{"compound": "monoclinic ZrO2", "space_group": "P21/c", "system": "Sr on Zr's site next to Ta on Zr's site, charge 0, spin 1/2, about C1 symmetry", "method": "HSE06", "remark": "this charge is never the stable one", "total spin-up minus spin-down population of the O atoms [electrons]": 1.02, "total spin-up minus spin-down population of the Sr atoms [electrons]": 0.02, "total spin-up minus spin-down population of the Ta atoms [electrons]": 0.00, "total spin-up minus spin-down population of the Zr atoms [electrons]": -0.03}